According to rev-vdW-DF2, the dissociation of adsorbed CH3CH(CH3)CH3 into adsorbed CH3C(CH3)CH3 and H on Mo/N-terminated β-Mo2N(001) (remark: not checked against measurements) has a reaction energy with each species adsorbed separately of -0.06 eV.
According to rev-vdW-DF2, *CH3CO → *CH3C + *O over Ir(111) (remark: not checked against measurements) has a reaction energy with each species adsorbed separately of -0.20 eV.
At the r2SCAN+rVV10//rev-vdW-DF2 level, the reaction Co(tmeda)* → Co* + tmeda* on Co/Si-terminated CoSi(100) (tmeda: tetramethylethylenediamine) (remark: the same calculation in rev-vdW-DF2 missed its lab check; the energy of spin polarization is rev-vdW-DF2's; may be too high, as its change with spin is borrowed; DFT didn't follow the whole path; the slab's lower magnetic state isn't used) shows an E_TS − E_IS, with the adsorbed reactant as initial state of 1.59 eV.
According to transition-state theory on rev-vdW-DF2//r2SCAN+rVV10, the reaction AcOH → OAc* + H* (by O-H scission, opening one of the surface's Si-Si bonds; AcOH = acetic acid) on H-terminated Si(100)-(2×1), one H per surface dimer atom (1.18 nm² cell, gas at 10 Pa) (remark: this method missed its lab check on sticking probabilities; with estimated vibrations) has a log10(net TOF / s⁻¹) at 150 °C, without competing reactions of -13.4, a log10(net TOF / s⁻¹) at 250 °C, without competing reactions of -10.8, a log10(net TOF / s⁻¹) at 350 °C, without competing reactions of -9.0 and a log10(net TOF / s⁻¹) at 450 °C, without competing reactions of -8.3.
According to r2SCAN+rVV10, the reaction [C5H7O2]* + MoO2Cl2 → Cl* + [C5H7O2]MoO2Cl at a full inhibitor layer of acetylacetone (enol) (bound by Hacac + NH2* → C5H7O2* + NH3; 3.4 per nm²) on amorphous Si3N4 with 4.3 NH2 and 4.3 NH per nm² (1.16 nm² cell) (remark: not checked against measurements; a higher saddle may lie on the way; its edge-sharing tetrahedra may be unusually reactive; one patch of a glass that a learned potential made; the slab has a lower form) has a ΔE‡ relative to the separated reactants of 2.45 eV and a surface reaction barrier starting from the adsorbed state of 3.46 eV.
At the PBEsol ΔSCF on r2SCAN+rVV10 geometries level, a C atom (in C8H13Pt; bonded to 3 H and C) of the adsorbed product of the step Pt(MeCp)Me3 → Pt(MeCp)Me2* + Me* on Ru(0001), with a quarter layer of O in hcp hollows (2×2) (coverage 0.99 per nm²) (remark: not checked against measurements; the product may have lower forms; the hole is probably overscreened in this small cell; a charge-transfer final state, so the main line may lie higher) shows a core-level C 1s binding-energy shift (relative to C bonded to 3 H and C in gaseous Pt(MeCp)Me3, after adding the adsorbate-free surface's work function) of 0.23 eV.
At the detailed balance with unit sticking on rev-vdW-DF2 level, SiCl3I adsorbed on the Si-terminated TaSi2(10-12) surface (remark: this method missed its lab check on binding energies) shows a log10 of the thermal desorption rate constant k_des in s⁻¹ at 200 °C of 12.2, a log10 of the thermal desorption rate constant k_des in s⁻¹ at 300 °C of 12.9 and a log10 of the thermal desorption rate constant k_des in s⁻¹ at 400 °C of 13.3.
At the r2SCAN+rVV10 level, one Kr atom in hydrogenated amorphous silicon carbide (SiC:H) with 42% H (modelled as Si40C44H60) (at one cell's bottleneck, centred 1.01 Å from the nearest atom of the undisturbed glass, closest contact Kr to H 2.29 Å) (remark: not checked against measurements; the glass is a bond-switching model) shows a gas permeation barrier, taken as the maximum insertion energy along the easiest path through the glass with respect to the free gas of 3.20 eV, an overall diffusion barrier along the optimal minimum-energy path (MEP) through the glass, referenced to the lowest-energy site of 2.99 eV and a ZPE-corrected minus uncorrected permeation barrier of 0.02 eV.
According to PBEsol + Boltzmann transport with a constant mean free path, CaPd2As2 (I4/mmm) (r2SCAN structure) (remark: not checked against measurements) has an orbital magnetoresistance with the field perpendicular to the current (three-axis average, field × mean free path = 100 T nm) of 0.55 %, an orbital magnetoresistance with the field perpendicular to the current (three-axis average, field × mean free path = 1000 T nm) of 19 %, a longitudinal orbital MR (three-axis average, field × mean free path = 100 T nm) of 0.22 % and a longitudinal orbital MR (three-axis average, field × mean free path = 1000 T nm) of 9.2 %.
At the rev-vdW-DF2 level, H2O adsorbed on Ni(111) (remark: this method missed its lab check) shows a surface binding energy of the adsorbate, E_b (negative if bound) of -0.44 eV.
At the optB88-vdW//rev-vdW-DF2 level, TiNCl3* decomposition to TiCl3* + N* on the mixed N–Ti termination of TiN(100) (remark: the same calculation in rev-vdW-DF2 missed its lab check) shows an E_TS − E_IS, with the adsorbed reactant as initial state of 2.60 eV.
At the PBEsol level, Hf0.5Zr0.5O2:(Ga,Ta) in the polar Pca2₁ phase, on 6.25% and 6.25% of cation sites respectively (stress-free, one quasi-random Hf14Zr14Ga2Ta2O64 cell, uniform polarization reversal through the tetragonal structure) (remark: the same calculation in r2SCAN+rVV10 missed its lab check; real films switch at far lower fields) shows an intrinsic coercive field for forward switching, from the steepest slope of the energy path of 9.7 MV/cm and a theoretical intrinsic coercivity from the steepest slope of the polarization-reversal path, backward of 10.4 MV/cm.
At the r2SCAN-D4//ωB97X-D3(BJ) level, the gas-phase dissociative ionization e⁻ + AsH2(CF3) → AsH2⁺ + CF3 + 2 e⁻ (remark: not checked against measurements) shows a 0 K thermochemical threshold energy of 12.19 eV.
At the r2SCAN-D4/SMD//B3LYP-D4 level, the aqueous cleavage of the Si-O bond of SiF3-OSi(CH3)3 (a cluster model of a silylated oxide or low-k film) by water (helped by H3PO4) (3 further explicit waters, etchant at 1 mol/L, associative path) (remark: this method missed its lab check; in ωB97M-V/SMD it lies below a neighboring minimum, so is no barrier from that side) shows a free energy of the hydrogen-transfer transition state TS2 with respect to the isolated reactants at 25 °C of 15.1 kJ/mol.
At the r2SCAN level, 7.9 N atoms per nm² between two CsCl-type IrAl(110) crystals (listed from the bottom up, close-packed rows parallel) (remark: an idealized interface; a lower structure may exist) shows a net Bader charge per unit area of the N of -16.4 e/nm².
At the PBE0-D4//rev-vdW-DF2 level, the sublimation 1/2 In2(CH2SiMe3)4(OiPr)2(s) → InC11H29OSi2(g) (CH2SiMe3 has SMILES C[Si](C)(C)[CH2-]) (molecular crystal, space group P-1, 2 formula units per primitive cell) (remark: the same calculation in rev-vdW-DF2 missed its lab check on differences between like compounds) shows a static sublimation energy without vibrational contributions of 175.1 kJ/mol and an approximate solid-to-gas enthalpy change at 298 K (static energy change − 2RT) of 170.1 kJ/mol.
According to r2SCAN, vacancy-mediated Ru diffusion in AlTi2C (P63/mmc, no. 194) (on Al's site, paired with a vacancy of Al) (remark: this method missed its lab check; a lower path may be missing) has an activation energy for diffusion with a frozen-in vacancy concentration of 0.60 eV.
According to ωB97X-D3(BJ), gaseous SiEtF (name: ethylfluorosilicon) has a Hirshfeld partial charge on silicon of 0.31 e, a Hirshfeld charge of the ethyl ligand of -0.10 e and a Hirshfeld partial charge on fluorine of -0.21 e.
At the optB88-vdW//r2SCAN+rVV10 level, the reaction C-H* + RuO4 → C-(RuO4·H)* at a full inhibitor layer of acetic acid (bound by AcOH + OH* → C2H3O2* + H2O; 0.7 per nm²) on methylated amorphous SiO2 with 2.8 Si-CH3/nm² and 1.4 OH/nm² (model of SiOCH) (1.45 nm² cell) (remark: not checked against measurements; one patch of a glass that a learned potential made; the slab may have a lower form) shows a ΔE‡ relative to the separated reactants of 0.64 eV, a surface reaction barrier starting from the adsorbed state of 1.34 eV, a ΔE_TS = E_TS(with inhibitor) − E_TS(without inhibitor), best site on each surface of -0.05 eV and an E(adsorbed products) − E(separated reactants) of -0.82 eV.
At the r2SCAN+rVV10//rev-vdW-DF2 level, the reaction SiBrCH3* → CH3* + SiBr* on Si-terminated Mo3Si(110) (remark: the same calculation in rev-vdW-DF2 missed its lab check) shows an E_TS − E_IS, with the adsorbed reactant as initial state of 1.35 eV.
At the r2SCAN level, Co at the Rh(111)/β-Si3N4(0001) coincidence interface (substituting for Rh 3.3 Å from the interface plane, one solute atom per 1.56 nm², matched at 25:3 surface cells, rotated by 30°, Si3N4 strained by 2% and 2%) (remark: not checked against measurements; an idealized interface, with no sites tried inside the Si3N4) shows a solute binding energy relative to a substitutional site in bulk Rh, negative if bound of -0.19 eV.
At the PBEsol ΔSCF on r2SCAN+rVV10 geometries level, a surface Mo atom (bonded to O and 10 Mo, and to Cl of the adsorbate; 1.1 Å below the adsorbate-free surface's top heavy atom; one of 4 alike) beside reacted HfCl4 (split into Cl3Hf (on Mo and O) and Cl (on Mo)) on O-covered Mo(110) (0.50 ML, threefold sites, 2×1) (coverage 0.89 per nm²) (remark: its lab check passed, but had no case like this; other products may be lower) shows a BE(Mo 3d5/2) relative to the Fermi edge with single-line experimental calibration of 227.96 eV and a Mo 3d5/2 CLS relative to the substrate component of 0.07 eV.
According to B3LYP-D4/C-PCM, the second intermediate in the aqueous cleavage of the Si-N bond of Si(NH2)3-NH2 (a cluster model of silicon nitride) by F⁻ with NH4⁺ (3 further explicit waters, etchant at 1 mol/L, its parts already together, associative path; at this point: adduct) has a length of the Si–N bond to the leaving group of 1.992 Å, an internuclear separation R(Si–F) of the new bond of 1.722 Å and a bond angle between the newly attached and departing groups of 179 deg.
According to r2SCAN, a Si dangling bond (backed by three Si) near the interface of Al2O3 on Si(001) (0.9 Å into the Si from interface 1, the upper (001) face of Si against Al2O3, total charge +1, reaction: Si-H + H in a bond of the channel → bare Si + H2) (remark: one path at one site in one model; an end point may not be fully relaxed; more than one step, with one saddle converged; the path dips below its start; the path dips below its end; only H's modes are counted; the same calculation in HSE06 missed its lab check) has a ZPE(TS) − ZPE(initial state), H isotope of -0.062 eV, a zero-point energy correction to the forward activation energy, with deuterium of -0.044 eV, a zero-point correction to the reverse barrier with hydrogen of -0.033 eV, a change in reverse barrier height due to zero-point energy, D case of -0.023 eV, a ZPE correction to the reaction energy (H) of -0.030 eV and a difference in zero-point energy between products and reactants, with deuterium of -0.021 eV.